crystal & symmetry & case & method & remark & result \\
\hline
RbMgN$_{3}$O$_{6}$ & R3 & - & r²SCAN & doubtful & mean electron effective mass 3.68 electron masses \\
AlBAs2 & P-4m2 & +1.5% biaxial strain in the (001) plane & optB88-vdW & - & energy relative to the unstrained cell 4.167 meV/atom; mean in-plane stress, positive in tension 2.338 GPa \\
MgCd2ZnSe4 & Amm2 & - & SG4 & - & mean electron effective mass 0.10 electron masses \\
Fe$_{5}$Sn intermetallic & P$\bar{3}$m1 & - & r²SCAN & - & formation energy 0.0 eV per atom \\